First-principles data

Task: estimate the r2SCAN+D3(BJ)-ATM result for a neutral Rh vacancy (site 1 of 3) in CaY2Rh9 [C2/m] (36-atom cell, from the pure elements).
Answer: E<sub>form</sub> 2.03 eV

Q: What does r²SCAN give for tetragonal Hf<sub>2</sub>Ni<sub>2</sub>Au intermetallic [P4/mbm, No. 127]?
A: The D(E) averaged from about 0.2 eV below to about 0.2 eV above E<sub>F</sub> is 0.503 states/eV per atom.

Task: estimate the HSE result for the (110) facet of tetragonal Fe<sub>5</sub>Co<sub>2</sub>Pt<sub>2</sub>Ni intermetallic [P4mm, No. 99] (3.8 Å thick).
Answer: D(E) averaged from about 0.2 eV below to about 0.2 eV above E<sub>F</sub> 0.204 states/eV per atom, spin polarization around the Fermi energy -7.57 % and maximum site-projected spin moment 3.578 μ_B

Task: estimate the DFT-LDA result for the (11-20) facet of trigonal Sr<sub>2</sub>CN<sub>2</sub>F<sub>2</sub> [P-3m1, No. 164] (10.0 Å thick).
Answer: surface energy per unit area 0.68 J/m²

Q: What does GGA-PBEsol give for the (11-20) facet of Nb<sub>2</sub>GaC MAX phase (7.8 Å thick)?
A: The workfunction is 3.62 eV.

Task: estimate the GW (G₀W₀@HSE06) result for orthorhombic ordered Sn<sub>0.5</sub>Ge<sub>0.5</sub>N [Ima2, No. 46].
Answer: computed bandgap energy 1.47 eV

Q: What does vdW-DF2 give for a slab cut parallel to the (110) plane of MnFe<sub>3</sub>PtPd intermetallic (about 8 Å thick, orientation given in the ordered crystal's axes, with nickel in place of the outermost manganese) (remark: doubtful)?
A: The D(E) averaged from about 0.2 eV below to about 0.2 eV above E<sub>F</sub> is 1.125 states/eV per atom, the spin polarization around the Fermi energy is -37.35 % and the maximum site-projected spin moment is 2.807 μ_B.

Q: What does r²SCAN give for ScIn2AlN4 [P2/m]?
A: The cell parameter a is 5.482 Å, the lattice parameter b is 3.176 Å and the lattice constant c is 5.487 Å.

Task: estimate the r2SCAN+D3(BJ)+SOC result for a neutral Rb monovacancy (V<sub>Rb</sub>) in monoclinic Rb<sub>2</sub>Te<sub>5</sub> (rubidium telluride) [C2/m, No. 12] (28-atom supercell, Rb-rich conditions) (remark: doubtful: it includes the strain energy of another functional's geometry).
Answer: E<sub>form</sub> 3.03 eV

Task: estimate the PET-MAD-S 1.6 (machine-learned potential) result for a neutral N interstitial in Ta4Nb4CN3 [P3m1] (48-atom cell, from the pure elements).
Answer: E<sub>form</sub> -2.69 eV

Task: estimate the HSE result for the (10-10) facet of hexagonal Hf<sub>2</sub>CrB<sub>6</sub> (hafnium chromium boride) [P6/mmm, No. 191] (13.8 Å thick).
Answer: computed bandgap energy 0.00 eV

Q: What does SG4 give for the (101) facet of tetragonal Pd<sub>3</sub>Cu<sub>2</sub> intermetallic [P4/mmm, No. 123] (10.8 Å thick) (remark: doubtful)?
A: The D(E) averaged from about 0.2 eV below to about 0.2 eV above E<sub>F</sub> is 1.025 states/eV per atom.

Q: What does r²SCAN give for the (11-20) surface of NiAs-type TiSe [P63/mmc] (10.1 Å film)?
A: The workfunction is 3.84 eV.

Q: What does GGA-PBEsol give for the (100) surface of Mg2Pd [I4/mcm] (6.3 Å film)?
A: The computed bandgap energy is 0.00 eV.

Q: What does AM05 give for a neutral interstitial H atom (H<sub>i</sub>) in tetragonal Al<sub>3</sub>PAs<sub>2</sub> [I-4m2, No. 119] (30-atom cell, μ<sub>i</sub> = μ<sub>i</sub>(pure element)) (remark: doubtful: it includes the strain energy of another functional's geometry)?
A: The E<sub>form</sub> is 1.87 eV.

Task: estimate the HSE result for rhombohedral BaSr<sub>2</sub>Si<sub>3</sub>O<sub>9</sub> [R3m, No. 160].
Answer: heat of formation -2.91 eV atom⁻¹

Task: estimate the r2SCAN+D3(BJ) result for a Sc dopant on a Ti site (Sc<sub>Ti</sub>) (site 2 of 2) in orthorhombic BaTiO<sub>3</sub> (barium titanium oxide) [C222<sub>1</sub>, No. 20] (1 out of 6).
Answer: substitution energy 1.72 eV

Q: What does HSEsol give for an In dopant on a Ge site (In<sub>Ge</sub>) in monoclinic Ti<sub>5</sub>GeSb<sub>2</sub> [C2/c, No. 15] (1 out of 4)?
A: The D(E) averaged from about 0.4 eV below to about 0.4 eV above E<sub>F</sub> is 0.553 states/eV per atom.

Q: What does HSE12 give for a neutral interstitial Cu atom (Cu<sub>i</sub>) in rhombohedral LiSc<sub>2</sub>BiO<sub>6</sub> (lithium scandium bismuth oxide) [R3, No. 146] (40 atoms per supercell)?
A: The computed width of the largest electronic gap close to E<sub>F</sub> is 2.549 eV, the computed occupied-unoccupied gap is 2.549 eV, the net magnetic moment of the simulation cell (spin only) is 1 μ_B and the maximum site-projected spin moment is 0.770 μ_B.

Q: What does HISS give for orthorhombic MgRh<sub>2</sub>Si (magnesium rhodium silicide) [Cmcm, No. 63]?
A: The D(E) averaged from about 0.2 eV below to about 0.2 eV above E<sub>F</sub> is 0.325 states/eV per atom.

Q: What does optB88-vdW give for a neutral Sr-on-Ba antisite defect (Sr<sub>Ba</sub>) (next to 4 Ba and 4 Sr) in tetragonal Ba<sub>5</sub>Sr<sub>4</sub> intermetallic [I4/mmm, No. 139] (27-atom supercell, Ba-rich conditions) (remark: doubtful: it includes the strain energy of another functional's geometry)?
A: The E<sub>form</sub> is 0.01 eV.

Q: What does r²SCAN give for a neutral Ar interstitial in Zr6MnS2 [P31m] (27-atom cell)?
A: The D(E) averaged from about 0.4 eV below to about 0.4 eV above E<sub>F</sub> is 0.693 states/eV per atom, the spin polarization around the Fermi energy is -5.96 % and the maximum site-projected spin moment is 2.001 μ_B.

Task: estimate the r²SCAN result for a Fe dopant on an Al site (Fe<sub>Al</sub>) in Heusler TaCo<sub>2</sub>Al (1 out of 8).
Answer: substitution energy 1.32 eV

Task: estimate the DFT-LDA result for the (11-20) surface of Mg2Cd3S4Te [R3m] (8.3 Å film) (remark: doubtful: it includes the strain energy of another functional's geometry).
Answer: surface energy per unit area 0.47 J/m²

Q: What does r²SCAN give for neutral interstitial Y (Y<sub>i</sub>) in tetragonal YCuIn<sub>5</sub> intermetallic [P4/mmm, No. 123] (28-atom cell, μ<sub>i</sub> = μ<sub>i</sub>(pure element))?
A: The E<sub>form</sub> is -0.63 eV.

Q: What does MS0 give for a Ru dopant on an Ir site (Ru<sub>Ir</sub>) (site 1 of 2) in orthorhombic Ir<sub>2</sub>Si (iridium silicide) [Pnma, No. 62] (1 out of 16) (remark: doubtful: it includes the strain energy of another functional's geometry)?
A: The substitution energy is -0.27 eV.

Task: estimate the r2SCAN+SOC result for the (11-20) surface of La3P2S [P-3m1] (8.4 Å film).
Answer: surface energy per unit area 1.25 J/m²

Q: What does r²SCAN give for a neutral Al monovacancy (V<sub>Al</sub>) (site 3 of 4) in trigonal Al<sub>4</sub>N<sub>3</sub>P [P3m1, No. 156] (32 atoms per supercell)?
A: The mean outward NN displacement Δr around the defect is 0.173 Å and the greatest distance moved by any host atom is 0.332 Å.

Q: What does PET-OMat-S (machine-learned potential) give for Mg3HgTe3Se [R3m]?
A: The polycrystalline shear wave velocity is 1.694 km s⁻¹ and the θ<sub>D</sub>^el is 176.1 K.

Task: estimate the DFT-LDA result for tetragonal Pt<sub>4</sub>NiCu<sub>4</sub> intermetallic [I4/mmm, No. 139].
Answer: D(E) averaged from about 0.2 eV below to about 0.2 eV above E<sub>F</sub> 0.837 states/eV per atom

Q: What does HSE give for orthorhombic KTlSe<sub>3</sub> (potassium thallium selenide) [Cmc2<sub>1</sub>, No. 36]?
A: The computed width of the largest electronic gap close to E<sub>F</sub> is 1.077 eV and the computed occupied-unoccupied gap is 1.077 eV.

Q: What does r2SCAN+SOC give for a Pt dopant on an Au site (Pt<sub>Au</sub>) in tetragonal ZrAuAl<sub>2</sub> intermetallic [P4/mmm, No. 123] (1 out of 8)?
A: The D(E) averaged from about 0.4 eV below to about 0.4 eV above E<sub>F</sub> is 0.370 states/eV per atom.